Simulation summary

r2SCAN+rVV10 predicts that the tantalum diarsenide (20-1)/strontium fluoride (111) interface, lattice match 2 (remark: this method failed a lab check: work of separation) has a work of separation of 0.516 J/m².